formula	symmetry	case	theory	remark	result
orthorhombic ZnMgTe₂	#33	(100) slab, 11.4-Å-thick slab	HISS	-	calculated Eg (direct) 3.291 eV
monoclinic Ta₃Hf₂Si₄	#14	(100) slab, 12.8-Å-thick slab	v2-sregTM	doubtful: the average over energy may be far from the value at the Fermi level itself, and can even change the other way	near-Fermi-level density of states (DOS, window half-width ≈ 0.2 eV) 0.393 states/eV per atom
orthorhombic Al₃Sc₂N₅	#44	P on the N site (next to 4 Al), 1 in every 25 substituted	M08-HX	-	calculated widest band gap in the vicinity of the Fermi level 5.152 eV; calculated HOMO-LUMO gap 5.152 eV
tetragonal HfY₂P₃	#139	-	rev-vdW-DF2	-	near-Fermi-level density of states (DOS, window half-width ≈ 0.2 eV) 0.250 states/eV per atom
CsRbBr2F2	I4mm	K substituting for Rb, 1 in 5	mBEEF	doubtful: it includes the strain energy of another functional's geometry	substitution energy E_sub 0.1 eV
Li3Ba2NbN4	C2/c	(001) surface, 14.3 Å film	DFT-HSE06	-	IP 3.5 eV
La2OS2	-	(010) film, about 8 Å thick (on the ordered crystal's own axes), with Se for the outermost S	DFT (LDA)	-	IP 4.8 eV
monoclinic BiTeO₄	#9	neutral missing O atom (site 3 of 8), 24-atom supercell, referenced to the pure elements	DFT-r2SCAN	-	E_form 2.4 eV